{"compound": "hexagonal Cd2MnSe3", "space_group": "P63mc, no. 186", "method": "SOGGA", "remark": "not the ground state", "net magnetization [μ_B/atom]": 0.83}
{"compound": "tetragonal Zr2NbC2N", "space_group": "I4/mmm, no. 139", "method": "BEEF-vdW", "density of electronic states g(E) within roughly 0.2 eV on either side of the Fermi level [states/eV per atom]": 0.328}
{"compound": "rhombohedral BaVO2", "space_group": "R-3m, no. 166", "method": "CHGNet 0.3.0 (machine-learned potential)", "remark": "not the ground state", "mean atomic volume [A^3/atom]": 15.1}
{"compound": "rhombohedral InGaAs2", "space_group": "R-3m, no. 166", "method": "r²SCAN", "mean atomic volume [A^3/atom]": 26.0}
{"compound": "monoclinic Y6C3Se2S", "space_group": "C2/m, no. 12", "system": "+0.5% biaxial strain parallel to (001)", "method": "PBEsol", "lowest ω_opt(Γ) (< 0 if imaginary) [cm-1]": 123.1}
{"compound": "orthorhombic Ti2W2CN", "space_group": "Imm2, no. 44", "method": "r2SCAN+SOC", "density of electronic states g(E) within roughly 0.2 eV on either side of the Fermi level [states/eV per atom]": 0.603}
{"compound": "tetragonal Na2AgNbO4", "space_group": "I-42m, no. 121", "method": "r²SCAN", "formation energy per atom [eV/atom]": -2.01}
{"compound": "hexagonal RbBC", "space_group": "P63/mmc, no. 194", "method": "PBEsol", "formation energy per atom [eV/atom]": 0.40}
{"compound": "trigonal Mg2Zn2SSe3", "space_group": "P3m1, no. 156", "system": "-2% [11-20] uniaxial strain", "method": "PBEsol", "energy relative to the unstrained structure [meV/atom]": 1.750, "σ_uniaxial (tensile > 0) [GPa]": -1.215}
{"compound": "cubic Ca2Ir", "space_group": "Fm-3m, no. 225", "method": "PBEsol", "formation energy per atom [eV/atom]": -0.14}
{"compound": "tetragonal Pt2Co4AlGa5", "space_group": "I4/mmm, no. 139", "method": "optB86b-vdW", "remark": "doubtful: it includes the strain energy of another functional's geometry", "formation energy per atom [eV/atom]": -0.41}
{"compound": "Cs2CaI4", "space_group": "I4/mmm", "system": "-0.8% biaxial strain in the (001) plane", "method": "DD-r2SCANH", "calculated bandgap energy [eV]": 6.29}
{"compound": "trigonal Ba3Ga3Ge2SbO14", "space_group": "P321, no. 150", "method": "r²SCAN", "a [angstrom]": 8.621, "cell length c [angstrom]": 5.220, "calculated density [g cm⁻³]": 5.497, "average nearest-neighbor distance [angstrom]": 1.914}
{"compound": "monoclinic LuTaO4", "space_group": "P2/c, no. 13", "method": "r2SCAN+D3(BJ)", "formation energy per atom [eV/atom]": -3.56}
{"compound": "orthorhombic Al2Ge2Se3S", "space_group": "Fmm2, no. 42", "method": "r²SCAN", "formation energy per atom [eV/atom]": -0.57}
{"compound": "BeZnTe2", "space_group": "P3m1", "system": "-1.5% biaxial strain in the (0001) plane", "method": "vdW-DF3-opt1", "calculated bandgap energy [eV]": 1.51}
{"compound": "orthorhombic Ga3AlPAs3", "space_group": "Pmm2, no. 25", "system": "+0.75% [010] uniaxial strain", "method": "LDA", "energy relative to the unstrained structure [meV/atom]": 0.442, "σ_uniaxial (tensile > 0) [GPa]": 0.890}
{"compound": "Ca6Te2S3Se", "space_group": "C2", "system": "on the lattice of Sr6Te2S3Se", "method": "HSE06", "calculated bandgap energy [eV]": 3.01}
{"compound": "tetragonal B2CSe", "space_group": "I-42d, no. 122", "method": "PBEsol", "remark": "doubtful", "relative permittivity εr (electronic contribution, averaged over directions)": 8.850, "κl,avg (300 K) [W m-1 K-1]": 73.64, "in-plane (⊥ c) lattice thermal conductivity at 300 K [W m-1 K-1]": 70.17, "phonon thermal conductivity along the c-axis at 300 K [W m-1 K-1]": 80.58, "κl,avg (300 K, no isotope scattering) [W m-1 K-1]": 85.64, "long-wavelength refractive index n∞ averaged over polarisation directions": 2.975}
{"compound": "L12 Pt3Cd", "system": "at the lattice parameters of Pt3Ag", "method": "LDA", "remark": "doubtful", "mean Fermi velocity ⟨vF⟩ [10⁵ m/s]": 4.034}
{"compound": "tetragonal YTe2", "space_group": "P4/nmm, no. 129", "method": "r²SCAN", "a [angstrom]": 4.450, "cell length c [angstrom]": 8.881, "calculated density [g cm⁻³]": 6.498, "average nearest-neighbor distance [angstrom]": 3.165, "mean nearest-neighbour (NN) distance of tellurium for a coordination number of 5 [angstrom]": 3.212, "lab value": "a = 4.291, c = 8.912 Å (Cu2Sb type)"}
{"compound": "LiAlSiSe4", "space_group": "I-4", "method": "HSE06", "calculated bandgap energy [eV]": 3.68}
{"compound": "PtCu", "space_group": "Cmcm", "method": "r²SCAN", "density of electronic states g(E) within roughly 0.2 eV on either side of the Fermi level [states/eV per atom]": 0.720, "mean Fermi velocity ⟨vF⟩ [10⁵ m/s]": 3.823, "intraband plasma frequency ωp (isotropic average) [eV]": 5.743, "direction-averaged ρλ [10⁻¹⁶ Ω m²]": 8.512}
{"compound": "cubic CaHg3F8", "space_group": "Pm-3m, no. 221", "method": "r²SCAN", "calculated density [g cm⁻³]": 7.758, "average nearest-neighbor distance [angstrom]": 2.376, "a [angstrom]": 5.539, "mean nearest-neighbour (NN) distance of calcium for a coordination number of 8 [angstrom]": 2.365, "mean nearest-neighbour (NN) distance of mercury for a coordination number of 8 [angstrom]": 2.410}